Simulation summary

- GaAlNAs [P3m1, No. 156], -3% (0001) biaxial strain: DFT-PBEsol density of states within about 0.2 eV of the Fermi energy 0.198 states/eV per atom, strain energy per atom 18.56 meV/atom, average of the two in-plane principal stresses (tension taken as positive) -6.420 GPa